| Formula | Symmetry | Case | Method | Remark | ²⁷Al nuclear quadrupole coupling constant (NQCC) [MHz] | Voronoi spin population of the atom [electrons] |
|---|---|---|---|---|---|---|
| wurtzite aluminum nitride | P6_3mc, no. 186 | Li_Al–H_i complex, charge +1, spin 1, about Cs symmetry, nucleus: Al with 4 N at 1.86 to 1.94 Å and 1 Li at 2.54 Å, 1.94 Å from the atom with the most spin, mean of 2 alike | DD-PBE0 on HSE06 geometries | the ground state is unsure | 8.97 | 0.001 |
| alpha-alumina | - | N_O–Zn_Al complex, charge 0, spin 1, about C1 symmetry, nucleus: Al with 5 O at 1.84 to 1.96 Å and 1 N at 1.94 Å, 1.94 Å from the atom with the most spin | DD-PBE0 on HSE06 geometries | - | -2.37 | 0.007 |